BaSr2SnC (P4/mmm) / MACE-MPA-0 (machine-learned potential) (remark: doubtful: it relaxed to a cell whose proportions differ from the given one's by over 8%) / bulk modulus B$_{0}$: 25 GPa
MgLa$_{2}$GeO$_{6}$ (#12) / MS1 (remark: doubtful) / hole effective mass (harmonic mean over directions): 1.530 m0
SrYInSnO$_{6}$ (#146) / evGW0@r2SCAN / theoretical lowest direct bandgap: 4.527 eV
MgHg$_{2}$ZnSe$_{4}$ (#160), +2.4% strain applied along the [0001] axis / HISS+SOC / theoretical band gap: 1.1 eV